DFT results

crystal; case; theory; remark; 2D density of N(film)···W(electrode) close contacts [per nm²]; shortest contact distance between film N and electrode W atoms [Å]; mean interfacial bond length between film N and electrode W [Å]; 2D density of B(film)···W(electrode) close contacts [per nm²]; shortest contact distance between film B and electrode W atoms [Å]; mean interfacial bond length between film B and electrode W [Å]
shorted Al0.86B0.14N thin-film capacitor (wurtzite structure, (0001) orientation) with WN(0001) electrodes terminated by tungsten; 8 cation planes thick, ordered alloy with zigzag chains of the rarer cation, NiAs-type WN strained to fit the film, single domain, at the interface that the polarization points toward; r2SCAN+rVV10; "not checked against measurements; the electrode is strained by up to 5.5%; an interface reacted"; 1.8; 2.06; 2.06; 1.8; 2.36; 2.36